First-principles data

Sm2OTeF2 (P63/m), temperature: 300, mass of: Te, mass: 79.0; Boltzmann equation in r2SCAN, with Te's mass set to 79; orientation-averaged phonon thermal conductivity at 300 K from the Boltzmann transport equation using r²SCAN and a modified mass for one element: 2.07 W m⁻¹ K⁻¹; r2SCAN Boltzmann-transport lattice thermal conductivity κl along the best-conducting direction at 300 K after mass substitution on one element: 3.35 W m⁻¹ K⁻¹; lowest directional κL at 300 K (r2SCAN, phonon BTE, mass of one element altered): 1.43 W m⁻¹ K⁻¹; lattice thermal conductivity anisotropy κ_max/κ_min at 300 K with one element's mass changed (BTE, r2SCAN): 2.34; κ_lat (avg., isotopically pure, 300 K, r2SCAN-BTE, mass of one element modified): 2.09 W m⁻¹ K⁻¹; mean relative phonon linewidth at 300 K (BTE, r2SCAN, one element's mass changed): 2.7 %